Calculated properties

HSE06 run on Mg4S2SeTe (Cm) finished: calculated energy gap = 1.77 eV